First-principles data

A Zn atom (bonded to 5 O; 3.78 Å from the defect) at an O vacancy holding two H (charge 0; as two H on metals; the missing O was bonded to 2 In and 1 Ga; nearest metals In at 2.0 Å, Ga at 2.0 Å, In at 2.9 Å, Ga at 3.6 Å and Ga at 3.9 Å) in amorphous InGaZnO4 was studied in DFT (r2SCAN) (remark: not checked against measurements; a learned potential made the glass; includes a lasting rearrangement of the glass; with the core hole its sign may differ), where its initial-state Zn 1s binding-energy shift (relative to its element's mean in the defect-free film) equals -0.11 eV and its initial-state Zn 1s binding-energy shift (relative to the same atom without the defect) equals 0.20 eV.